Computed values

Ga2O3 with an amorphous structure, Ga atom (bonded to 4 O; 3.17 Å from the defect) at an O vacancy (charge 0; the missing O was bonded to 3 Ga; nearest metals Ga at 1.6 Å, Ga at 1.7 Å, Ga at 1.8 Å, Ga at 3.2 Å and Ga at 3.4 Å)
functional: r²SCAN
remark: not checked against measurements; a learned potential made the glass; with the core hole its sign may differ
initial-state Ga 1s binding-energy shift (relative to its element's mean in the defect-free film): -0.10 eV
initial-state Ga 1s binding-energy shift (relative to the same atom without the defect): 0.00 eV

amorphous Ga-Zn mixed oxide with a molar Ga-to-Zn ratio of 1:1, Ga atom (bonded to 4 O; 3.55 Å from the defect) at interstitial H (charge -1; as H on metal; nearest metals Zn at 1.6 Å, Zn at 2.0 Å, Zn at 3.2 Å, Ga at 3.2 Å and Zn at 3.5 Å)
functional: r²SCAN
remark: not checked against measurements; a learned potential made the glass; usually not the lowest form at this charge; without the cell's charged background, about 0.2 eV higher per unit of positive charge; with the core hole its sign may differ
initial-state Ga 1s binding-energy shift (relative to its element's mean in the defect-free film): -0.05 eV
initial-state Ga 1s binding-energy shift (relative to the same atom without the defect): 0.10 eV

amorphous Ga-Zn oxide (Ga:Zn = 5:1), Ga atom (bonded to 4 O; 2.14 Å from the defect) at an O vacancy with one H 2.1 Å away (charge -1; as H on metal; the missing O was bonded to 3 Ga; the metals nearest to the vacant site are Ga at 1.5 Å, Ga at 1.6 Å, Ga at 2.1 Å, Ga at 3.2 Å and Zn at 3.3 Å)
functional: r²SCAN
remark: not checked against measurements; a learned potential made the glass; metals trap two of the electrons; without the cell's charged background, about 0.2 eV higher per unit of positive charge; with the core hole its sign may differ
initial-state Ga 1s binding-energy shift (relative to its element's mean in the defect-free film): -0.37 eV
initial-state Ga 1s binding-energy shift (relative to the same atom without the defect): -0.19 eV

amorphous 2:3:1 indium-gallium-zinc oxide, Ga atom (bonded to 4 O; 3.98 Å from the defect) at an O vacancy (charge 0; the missing O was bonded to 2 In and 2 Ga; nearest metals Ga at 1.6 Å, In at 2.0 Å, In at 2.2 Å, Ga at 2.2 Å and Zn at 3.5 Å)
functional: r²SCAN
remark: not checked against measurements; a learned potential made the glass; with the core hole its sign may differ
initial-state Ga 1s binding-energy shift (relative to its element's mean in the defect-free film): 0.07 eV
initial-state Ga 1s binding-energy shift (relative to the same atom without the defect): 0.01 eV

amorphous 2:1:3 indium-gallium-zinc oxide, Ga atom (bonded to 5 O; 3.47 Å from the defect) at interstitial H (charge +1; as a hydroxyl; nearest metals Zn at 2.3 Å, Zn at 2.5 Å, Zn at 2.5 Å, Zn at 2.6 Å and Ga at 2.8 Å)
functional: r²SCAN
remark: not checked against measurements; a learned potential made the glass; without the cell's charged background, about 0.2 eV higher per unit of positive charge; with the core hole its sign may differ
initial-state Ga 1s binding-energy shift (relative to its element's mean in the defect-free film): 0.28 eV
initial-state Ga 1s binding-energy shift (relative to the same atom without the defect): 0.10 eV

amorphous In-Ga-Zn oxide (In:Ga:Zn = 1:4:1), Ga atom (bonded to 5 O; 3.83 Å from the defect) at an O vacancy (charge +2; the missing O was bonded to 1 In, 2 Ga and 1 Zn; nearest metals Ga at 1.9 Å, Zn at 2.2 Å, In at 2.3 Å, Ga at 2.4 Å and Ga at 3.5 Å)
functional: r²SCAN
remark: not checked against measurements; a learned potential made the glass; includes a lasting rearrangement of the glass; without the cell's charged background, about 0.2 eV higher per unit of positive charge; with the core hole its sign may differ
initial-state Ga 1s binding-energy shift (relative to its element's mean in the defect-free film): 0.23 eV
initial-state Ga 1s binding-energy shift (relative to the same atom without the defect): 0.31 eV

amorphous 5:1:6 indium-gallium-zinc oxide, Ga atom (bonded to 4 O; 2.95 Å from the defect) at interstitial H (charge -1; as a hydroxyl; nearest metals Zn at 2.3 Å, Zn at 2.4 Å, Zn at 2.5 Å, In at 2.9 Å and Zn at 2.9 Å)
functional: r²SCAN
remark: not checked against measurements; a learned potential made the glass; it may ionize in a larger cell; metals trap two of the electrons, and in HSE06 such forms are almost never as stable as charge +1; includes a lasting rearrangement of the glass; without the cell's charged background, about 0.2 eV higher per unit of positive charge; with the core hole its sign may differ
initial-state Ga 1s binding-energy shift (relative to its element's mean in the defect-free film): 0.24 eV
initial-state Ga 1s binding-energy shift (relative to the same atom without the defect): -0.15 eV

amorphous Ga-Zn oxide (Ga:Zn = 2:1), Ga atom (bonded to 4 O; 3.57 Å from the defect) at an O vacancy holding one H (charge -1; as H on metal; the missing O was bonded to 3 Ga; nearest metals Ga at 1.5 Å, Ga at 1.7 Å, Ga at 2.1 Å, Zn at 3.6 Å and Ga at 3.6 Å)
functional: r²SCAN
remark: not checked against measurements; a learned potential made the glass; metals trap two of the electrons; without the cell's charged background, about 0.2 eV higher per unit of positive charge; with the core hole its sign may differ
initial-state Ga 1s binding-energy shift (relative to its element's mean in the defect-free film): 0.07 eV
initial-state Ga 1s binding-energy shift (relative to the same atom without the defect): -0.30 eV

amorphous 1:3:2 indium-gallium-zinc oxide, Ga atom (bonded to 4 O; 3.57 Å from the defect) at an O vacancy (charge 0; the missing O was bonded to 1 Ga and 3 Zn; nearest metals Zn at 1.2 Å, Ga at 1.4 Å, Zn at 3.0 Å, Zn at 3.2 Å and Ga at 3.2 Å)
functional: r²SCAN
remark: not checked against measurements; a learned potential made the glass; includes a lasting rearrangement of the glass; with the core hole its sign may differ
initial-state Ga 1s binding-energy shift (relative to its element's mean in the defect-free film): 0.00 eV
initial-state Ga 1s binding-energy shift (relative to the same atom without the defect): -0.12 eV

amorphous In-Ga mixed oxide with a molar In-to-Ga ratio of 1:2, Ga atom (neighbours O at 1.83, 1.96, 2.05 and 2.07 Å; H at 1.68 Å; nearest metal Ga at 2.94 Å; 1.68 Å from the defect) at an O vacancy holding two H (charge 0; as two H on metals; the missing O was bonded to 1 In and 2 Ga; nearest metals Ga at 2.0 Å, Ga at 2.2 Å, In at 2.3 Å, Ga at 2.8 Å and Ga at 3.5 Å)
functional: r²SCAN
remark: not checked against measurements; a learned potential made the glass; with the core hole its sign may differ
initial-state Ga 1s binding-energy shift (relative to its element's mean in the defect-free film): 0.12 eV
initial-state Ga 1s binding-energy shift (relative to the same atom without the defect): 0.10 eV

amorphous Ga-Zn oxide (Ga:Zn = 1:2), Ga atom (bonded to 4 O; 2.72 Å from the defect) at interstitial H (charge -1; as a hydroxyl; nearest metals Zn at 2.5 Å, Zn at 2.6 Å, Ga at 2.7 Å, Zn at 2.7 Å and Ga at 2.7 Å)
functional: r²SCAN
remark: not checked against measurements; a learned potential made the glass; metals trap two of the electrons, and in HSE06 such forms are almost never as stable as charge +1; includes a lasting rearrangement of the glass; without the cell's charged background, about 0.2 eV higher per unit of positive charge; with the core hole its sign may differ
initial-state Ga 1s binding-energy shift (relative to its element's mean in the defect-free film): 0.35 eV
initial-state Ga 1s binding-energy shift (relative to the same atom without the defect): -0.10 eV

amorphous In-Ga oxide (In:Ga = 1:5), Ga atom (bonded to 4 O; 3.83 Å from the defect) at an O vacancy holding two H (charge +2; as one H on metal and a hydroxyl; the missing O was bonded to 3 Ga; nearest metals Ga at 1.8 Å, Ga at 2.1 Å, Ga at 2.1 Å, Ga at 3.1 Å and Ga at 3.6 Å)
functional: r²SCAN
remark: not checked against measurements; a learned potential made the glass; without the cell's charged background, about 0.2 eV higher per unit of positive charge; with the core hole its sign may differ
initial-state Ga 1s binding-energy shift (relative to its element's mean in the defect-free film): -0.10 eV
initial-state Ga 1s binding-energy shift (relative to the same atom without the defect): 0.15 eV